Computed values

## LaO6Sr2Ta in R-3, no. 148
PBEsol results
mean atomic volume: 15.0 Å3/atom

## CuHf3N4 in Pm-3m
LDA results
mean atomic volume: 10.8 Å3/atom

## Al3Ir2PdZr3 in P-62m, no. 189
r2SCAN results
D(E) averaged from about 0.2 eV below to about 0.2 eV above EF: 0.416 states/eV per atom

## Ta2AsP in Pmc21
r2SCAN results
mean atomic volume: 17.0 Å3/atom